Calculated properties

Hg3 Sr1 (P63/mmc); r2SCAN meta-GGA; E_form -0.47 eV per atom
B2 C1 N1 (P-4m2); r2SCAN meta-GGA; E_form -0.39 eV per atom
C3 N6 Sc2 (C2/m); r2SCAN+D4; E_form -0.89 eV per atom
Ti6C (R-3m); r2SCAN meta-GGA; E_form -0.28 eV per atom
tetradymite-type Sb2Te2Se; r2SCAN+rVV10; E_form -0.20 eV per atom
B4 Ti1 Y1 (P6/mmm); r2SCAN meta-GGA; E_form -0.84 eV per atom
B4 V1 W2 (Immm); r2SCAN meta-GGA; E_form -0.53 eV per atom
Ir3 Lu5 (P63/mcm); r2SCAN+rVV10; E_form -0.87 eV per atom
Ag2 Cd1 Ge1 O4 (Pmn21); r2SCAN+rVV10; E_form -1.06 eV per atom
Cd2 Pd2 Sr1 (Pnma); r2SCAN meta-GGA; E_form -0.51 eV per atom
B2 Mg1 O4 (I-4); r2SCAN meta-GGA; E_form -2.71 eV per atom
KWO2N (Pmc21); r2SCAN+rVV10; E_form -1.79 eV per atom
Ba1 Hf2 S4 (P2/m); r2SCAN meta-GGA; E_form -1.93 eV per atom
K1 Sb2 Te4 Tl1 (R-3m); r2SCAN+rVV10; E_form -0.43 eV per atom
hexagonal TaSi2; r2SCAN meta-GGA; E_form -0.46 eV per atom; vs expt.: formation enthalpy -119.2 kJ/mol (hexagonal)
Ge1 Hg2 Se4 (Pc); r2SCAN+rVV10; E_form -0.29 eV per atom
As3 Cd2 K1 Mg2 (R-3m); r2SCAN meta-GGA; E_form -0.60 eV per atom
InGaO3 (R3m); HSE06 hybrid DFT; E_form -1.78 eV per atom
Ac1 Br1 O1 (P4/nmm); r2SCAN+D4; E_form -3.34 eV per atom
At1 H1 O3 (P212121); r2SCAN+D4; E_form -0.60 eV per atom
Cs2KInCl6 (C2/m); r2SCAN meta-GGA; E_form -2.00 eV per atom
CoTeSeCl2 (Cm); r2SCAN+rVV10; E_form -0.53 eV per atom
Ga1 Ti1 V1 (Cmcm); DFT (PBE); E_form -0.28 eV per atom
Ac1 B3 S6 (R3); r2SCAN meta-GGA; E_form -1.05 eV per atom